NbCoNiRh (Pmmm) | r2SCAN meta-GGA | shear modulus: 125 GPa | Young's modulus: 319 GPa | Poisson ratio: 0.27 | density: 10.1 g/cm³ | hydrostatic bulk modulus: 235 GPa | universal anisotropy index: 0.44
MgTaCoIr (F-43m) | r2SCAN meta-GGA | shear modulus: 98.7 GPa | Young's modulus: 254 GPa | Poisson ratio: 0.29 | density: 12.9 g/cm³ | hydrostatic bulk modulus: 198 GPa | universal anisotropy index: 0.43
SrFeIrO6 (P312) | r2SCAN+U | shear modulus: 41.6 GPa | Young's modulus: 110 GPa | Poisson ratio: 0.32 | density: 5.85 g/cm³ | hydrostatic bulk modulus: 94.0 GPa | universal anisotropy index: 1.0
Ba$_{4}$Mg$_{3}$ (I4/mmm) | r2SCAN meta-GGA | shear modulus: 7.8 GPa | Young's modulus: 19.4 GPa | Poisson ratio: 0.25 | density: 3.19 g/cm³ | hydrostatic bulk modulus: 12.9 GPa | universal anisotropy index: 0.46
Ca4AgAuN2 (Amm2) | r2SCAN meta-GGA | shear modulus: 35.0 GPa | Young's modulus: 87.9 GPa | Poisson ratio: 0.26 | density: 5.15 g/cm³ | hydrostatic bulk modulus: 60.2 GPa | universal anisotropy index: 0.12
ordered Ga$_{0.5}$Al$_{0.5}$Sb$_{0.5}$As$_{0.5}$ (R3m) | r2SCAN+rVV10 | shear modulus: 37.0 GPa | Young's modulus: 92.7 GPa | Poisson ratio: 0.25 | density: 4.72 g/cm³ | hydrostatic bulk modulus: 62.5 GPa | universal anisotropy index: 0.45
La$_{6}$InSn (P4/mmm) | r2SCAN meta-GGA | shear modulus: 24.3 GPa | Young's modulus: 60.4 GPa | Poisson ratio: 0.24 | density: 6.81 g/cm³ | hydrostatic bulk modulus: 39.0 GPa | universal anisotropy index: 0.28
perovskite DyGaO$_{3}$ | r2SCAN meta-GGA | shear modulus: 95.4 GPa | Young's modulus: 248 GPa | Poisson ratio: 0.30 | density: 8.51 g/cm³ | hydrostatic bulk modulus: 204 GPa | universal anisotropy index: 0.18
cubic La$_{2}$O$_{3}$ | r2SCAN meta-GGA | shear modulus: 42.6 GPa | Young's modulus: 114 GPa | Poisson ratio: 0.34 | density: 5.87 g/cm³ | hydrostatic bulk modulus: 119 GPa | universal anisotropy index: 0.17; vs expt.: density 5.898 g/cm³ (cubic); La2O3 (A-type hexagonal, P-3m1): bulk modulus 113 GPa
Ag6RuF12 (R-3) | r2SCAN meta-GGA | shear modulus: 8.5 GPa | Young's modulus: 24.1 GPa | Poisson ratio: 0.42 | density: 5.65 g/cm³ | hydrostatic bulk modulus: 49.0 GPa | universal anisotropy index: 0.74
Ca$_{2}$RhAs$_{2}$ (C2/m) | r2SCAN meta-GGA | shear modulus: 36.9 GPa | Young's modulus: 92.5 GPa | Poisson ratio: 0.25 | density: 5.13 g/cm³ | hydrostatic bulk modulus: 59.7 GPa | universal anisotropy index: 0.43
Hf$_{4}$AlC$_{2}$O (P$\bar{6}$m2) | r2SCAN meta-GGA | shear modulus: 117 GPa | Young's modulus: 287 GPa | Poisson ratio: 0.22 | density: 11.3 g/cm³ | hydrostatic bulk modulus: 174 GPa | universal anisotropy index: 0.16
wurtzite CdO | r2SCAN meta-GGA | shear modulus: 15.3 GPa | Young's modulus: 43.7 GPa | Poisson ratio: 0.43 | density: 6.56 g/cm³ | hydrostatic bulk modulus: 91.8 GPa | universal anisotropy index: 0.75; vs expt.: CdO (Fm-3m): density 8.15 g/cm³ (293 K, crystalline); CdO (monteponite, Fm-3m): bulk modulus 148 GPa (isothermal)
AgIn$_{3}$Sn$_{2}$Se$_{8}$ (R3m) | r2SCAN+rVV10 | shear modulus: 7.4 GPa | Young's modulus: 21.2 GPa | Poisson ratio: 0.43 | density: 5.81 g/cm³ | hydrostatic bulk modulus: 52.6 GPa | universal anisotropy index: 5.6
Ta$_{2}$Ni$_{3}$Ru$_{3}$ (Pmmm) | r2SCAN meta-GGA | shear modulus: 129 GPa | Young's modulus: 332 GPa | Poisson ratio: 0.29 | density: 13.1 g/cm³ | hydrostatic bulk modulus: 267 GPa | universal anisotropy index: 0.69
LaIr$_{3}$Cu$_{2}$ (P6/mmm) | r2SCAN meta-GGA | shear modulus: 78.8 GPa | Young's modulus: 208 GPa | Poisson ratio: 0.32 | density: 14 g/cm³ | hydrostatic bulk modulus: 192 GPa | universal anisotropy index: 0.09